DFT-r2SCAN predicts that the Ti_Mo substitutional defect at the (114) symmetric [11̄0]-tilt grain boundary in C11b MoSi₂ (solute on the Mo site 0.5 Å away from the interface plane, boundary area of 0.81 nm² per solute atom) (remark: not checked against measurements) has an E_seg relative to a substitutional site in bulk MoSi₂ (negative if bound) of -0.69 eV.